DFT results

When a neutral vacancy on the carbon sublattice (V(C)) (next to 2 Ta) in Y₂Ta₂C₃ (space group P-1, No. 2) (pure-element reservoirs, 35-atom supercell) is calculated with r2SCAN meta-GGA, the defect formation enthalpy ΔHf is 2.27 eV.
We ran MACE-MPA-0 (machine-learned potential) on a neutral chromium-on-nickel antisite (Cr(Ni)) (next to 12 Ni) in CrNi₃ (space group P4/mmm, No. 123) (supercell size: 36 atoms, chemical potential limit: Cr-rich) and found that its defect formation enthalpy ΔHf is 0.07 eV.
When a neutral W vacancy in WNi3 (space group I4/mmm) (36-atom cell, W-rich) is calculated with DFT (PBEsol), the defect formation enthalpy ΔHf is 1.52 eV.
We ran HSE06 hybrid DFT on a neutral Al-on-As antisite in InAlPAs (space group P-4m2) (32-atom cell, from the pure elements) (remark: doubtful: it includes the strain energy of another functional's geometry) and found that its defect formation enthalpy ΔHf is 3.39 eV.
We ran r2SCAN+rVV10 on a neutral germanium-on-nickel antisite (Ge(Ni)) (4-fold site) in La₂Ni₃GaGe₄ (space group P-4m2, No. 115) (pure-element reservoirs, 30-atom supercell) and found that its defect formation enthalpy ΔHf is 0.70 eV.
When a neutral vacancy on the nitrogen sublattice (V(N)) (site 4 of 4) in Sc₆AlN₇ (space group C2/m, No. 12) (pure-element reservoirs, 42-atom supercell) is calculated with r2SCAN meta-GGA, the defect formation enthalpy ΔHf is 3.34 eV.
When a neutral Fe vacancy (site 2 of 4) in Hf3Fe8Ga (space group Cm) (36-atom cell, from the pure elements) is calculated with SevenNet-l3i5 (machine-learned potential), the defect formation enthalpy ΔHf is 1.93 eV.
When a neutral F interstitial in PdTl2F5 (space group P4/mmm) (32-atom cell, from the pure elements) is calculated with MS2 (remark: doubtful: it includes the strain energy of another functional's geometry), the defect formation enthalpy ΔHf is -2.04 eV.
When a neutral germanium-on-scandium antisite (Ge(Sc)) (next to 2 As, 1 Ge and 3 Te) in Sc₆GeAs₂Te₃ (space group P-1, No. 2) (pure-element reservoirs, 36-atom supercell) is calculated with PET-OMat-S (machine-learned potential), the defect formation enthalpy ΔHf is 2.66 eV.
We ran PET-MAD-S 1.6 (machine-learned potential) on a neutral vacancy on the copper sublattice (V(Cu)) (site 3 of 6) in Ag₂Cu₃In (space group P3m1, No. 156) (pure-element reservoirs, 48-atom supercell) and found that its defect formation enthalpy ΔHf is 0.81 eV.
We ran PET-MAD-S 1.6 (machine-learned potential) on a neutral scandium-on-hafnium antisite (Sc(Hf)) in MgSc₂Hf (space group R-3m, No. 166) (pure-element reservoirs, 36-atom supercell) and found that its defect formation enthalpy ΔHf is 0.14 eV.
When a neutral Ir vacancy in CoIrSi4 (space group P4/mmm) (24-atom cell, from the pure elements) is calculated with PET-OMat-S (machine-learned potential), the defect formation enthalpy ΔHf is 3.01 eV.
When a neutral vacancy on the indium sublattice (V(In)) (site 3 of 3) in MgSc₄In₃ (space group Pmma, No. 51) (pure-element reservoirs, 32-atom supercell) is calculated with DFT (PBEsol), the defect formation enthalpy ΔHf is 2.08 eV.
We ran HSE06 hybrid DFT on a neutral Nb-on-Cu antisite in NbRh2Cu (space group P4/mmm) (32-atom cell, from the pure elements) (remark: doubtful: it includes the strain energy of another functional's geometry) and found that its defect formation enthalpy ΔHf is 0.59 eV.
When neutral interstitial lead (Pbᵢ) in PbO (space group I4/m, No. 87) (supercell size: 24 atoms, chemical potential limit: Pb-rich) is calculated with DFT-LDA (remark: doubtful: it includes the strain energy of another functional's geometry), the defect formation enthalpy ΔHf is 1.05 eV.
We ran r2SCAN+D3(BJ) on neutral interstitial carbon (Cᵢ) in Ti₄GeC₂P (space group P-6m2, No. 187) (pure-element reservoirs, 32-atom supercell) and found that its defect formation enthalpy ΔHf is 2.06 eV.